According to PBEsol, Ag2Mg2CO (space group R3m) (+1.6% biaxial strain in the (0001) plane, other dimensions held) has a mean NN distance of 2.229 angstrom, a shortest Mg nearest-neighbour distance of 1.920 angstrom and a distance from magnesium to the furthest atom in its first coordination sphere of 2.267 angstrom.
At the r2SCAN level, RbGeI3 (space group Pm-3m, #221) (lattice parameters set to CsGeI3 values) shows a mean NN distance of 3.210 angstrom and an average of the 12 shortest interatomic distances from the Rb site of 4.192 angstrom.
According to rev-vdW-DF2, HfTaSe4 (hafnium tantalum selenide) (space group P-3m1, #164) ([11-20]–[0001] shear strain: +2.4%) has a mean NN distance of 2.637 angstrom, a shortest Ta nearest-neighbour distance of 2.626 angstrom and a distance from tantalum to the furthest atom in its first coordination sphere of 2.630 angstrom.
According to PBEsol, Fe9CoPd2 intermetallic (space group P4/mmm, #123) (+1.5% biaxial strain parallel to (001), zero out-of-plane strain) has a mean NN distance of 2.498 angstrom, a shortest Pd nearest-neighbour distance of 2.541 angstrom and a distance from palladium to the furthest atom in its first coordination sphere of 3.154 angstrom.
At the r2SCAN level, TaNb5N6 (tantalum niobium nitride) (space group Imm2, #44) (-3% strain along [001], no Poisson relaxation) shows a mean NN distance of 2.195 angstrom, a shortest Ta nearest-neighbour distance of 2.185 angstrom and a distance from tantalum to the furthest atom in its first coordination sphere of 2.211 angstrom.
According to PBEsol, HfTi3O8 (space group Cm) (+2% biaxial strain in the (100) plane, other dimensions held) has a mean NN distance of 1.874 angstrom, a shortest Ti nearest-neighbour distance of 1.749 angstrom and a distance from titanium to the furthest atom in its first coordination sphere of 2.293 angstrom.
At the r2SCAN+D3(BJ) level, ordered WS0.5Se1.5 (space group P3m1, #156) (+1.5% strain along [1-100], no Poisson relaxation) shows a mean NN distance of 2.490 angstrom, a shortest W nearest-neighbour distance of 2.421 angstrom and a distance from tungsten to the furthest atom in its first coordination sphere of 2.541 angstrom.
At the PBEsol level, LiSr3IrO6 (space group R-3c) (+1% biaxial strain in the (0001) plane, other dimensions held) shows a mean NN distance of 2.144 angstrom, a shortest Li nearest-neighbour distance of 2.257 angstrom and a distance from lithium to the furthest atom in its first coordination sphere of 2.257 angstrom.
At the PBE level, Cs2ScTa2O8 (space group P4/mmm) (on the lattice of Cs2LaTa2O8) shows a mean NN distance of 2.308 angstrom and an average of the 12 shortest interatomic distances from the Sc site of 2.635 angstrom.
At the PBEsol level, Hf3Nb2Al3 intermetallic (space group P63/mcm, #193) (lattice parameters set to Ti3Nb2Al3 values) shows a mean NN distance of 2.683 angstrom and an average of the 15 shortest interatomic distances from the Hf site of 3.090 angstrom.
According to r2SCAN, Sr2TiFeO6 (strontium titanium iron oxide) (space group Fm-3m, #225) (lattice parameters set to Sr2HfFeO6 values) (remark: doubtful) has a mean NN distance of 2.118 angstrom and an average of the 6 shortest interatomic distances from the Ti site of 1.970 angstrom.
According to rVV10, WRe3O12 (tungsten rhenium oxide) (space group Pm, #6) (lattice parameters set to WMo3O12 values) has a mean NN distance of 1.830 angstrom and an average of the 5 shortest interatomic distances from the Re site of 1.904 angstrom.
According to PBEsol, InAlNSb (space group P3m1, #156) ([11-20]–[1-100] shear strain: +3%) has a mean NN distance of 2.150 angstrom, a shortest N nearest-neighbour distance of 1.863 angstrom and a distance from nitrogen to the furthest atom in its first coordination sphere of 1.863 angstrom.
At the PBE+D3(BJ) level, WS2 (space group P63/mmc) (+4.5% shear strain between [11-20] and [0001]) shows a mean NN distance of 2.405 angstrom, a shortest S nearest-neighbour distance of 2.405 angstrom and a distance from sulfur to the furthest atom in its first coordination sphere of 2.409 angstrom.
At the PBE level, Ge3Sc2Se3Te3 (space group C2/m) (+1.6% uniaxial strain along [001], other dimensions held) shows a mean NN distance of 2.798 angstrom, a shortest Sc nearest-neighbour distance of 2.738 angstrom and a distance from scandium to the furthest atom in its first coordination sphere of 3.073 angstrom.
According to rev-vdW-DF2, W3MoSe5Te3 (space group P3m1) (+3% shear strain between [11-20] and [0001]) has a mean NN distance of 2.609 angstrom, a shortest W nearest-neighbour distance of 2.561 angstrom and a distance from tungsten to the furthest atom in its first coordination sphere of 2.718 angstrom.
At the r2SCAN level, Ga4P2AsSb (space group P-42m) (on the lattice of In4P2AsSb) shows a mean NN distance of 2.625 angstrom and an average of the 4 shortest interatomic distances from the Ga site of 2.651 angstrom.
According to PBEsol, FeCo2Mn (space group Pmmm) (on the lattice of FeCo2Pt) has a mean NN distance of 2.544 angstrom and an average of the 12 shortest interatomic distances from the Mn site of 2.571 angstrom.
According to PBEsol, zinc-blende HgS has a mean NN distance of 2.552 angstrom, an a-axis length of 5.894 angstrom and an average of the 4 shortest interatomic distances from the S site of 2.552 angstrom. Experimentally, it has a = 5.841 Å (zincblende, 298 K).
At the PBEsol level, FePtNi (space group P3m1) (+1.6% biaxial strain in the (11-20) plane, other dimensions held) shows a mean NN distance of 2.532 angstrom, a shortest Ni nearest-neighbour distance of 2.478 angstrom and a distance from nickel to the furthest atom in its first coordination sphere of 2.708 angstrom.
According to PBE, a sheet of Mo2ReS3Se3 (-1% biaxial strain in its plane) has a mean NN distance of 2.436 angstrom, a thickness t measured between outermost atomic centres of 3.451 angstrom, a shortest Re nearest-neighbour distance of 2.400 angstrom and a distance from rhenium to the furthest atom in its first coordination sphere of 2.541 angstrom.
According to LDA, Sn4SeTe3 (space group R-3m) (on the lattice of Pb4SeTe3) has a mean NN distance of 3.134 angstrom and an average of the 6 shortest interatomic distances from the Sn site of 3.152 angstrom.
According to PBE+D3(BJ), ordered GaTe0.25Se0.5S0.25 (space group P3m1, #156) (-4.5% biaxial strain parallel to (0001), zero out-of-plane strain) has a mean NN distance of 2.435 angstrom, a shortest Te nearest-neighbour distance of 2.573 angstrom and a distance from tellurium to the furthest atom in its first coordination sphere of 2.573 angstrom.
At the r2SCAN level, 2H-Si0.5Ge0.5 (+4.5% biaxial strain parallel to (0001), zero out-of-plane strain) shows a mean NN distance of 2.449 angstrom, a shortest Ge nearest-neighbour distance of 2.449 angstrom and a distance from germanium to the furthest atom in its first coordination sphere of 2.488 angstrom.